Computed values

Calculations on a free-standing 1.06 nm thick (100) film of TiN (Fm-3m) (5 atomic layers, with 5.6 F atoms/nm² adsorbed in an ordered layer on the top face) with r2SCAN yield a perpendicular offset Δz of F above the highest-lying atom of the film of 1.79 Å and a shortest F–Ti adsorbate–substrate distance of 1.79 Å.